Computed values

interstitial H near the interface of amorphous HfO2 on monolayer WSe2, 4.0 Å into the amorphous HfO2 from interface 1, bonded to 1 O at charge +1, bonded to 2 Hf at charge -1
functional: HISS
remark: one site in one model; the same calculation in HSE06 missed its lab check
trap energy above the valence band of 1L WSe₂, +1/-1 transition: 1.24 eV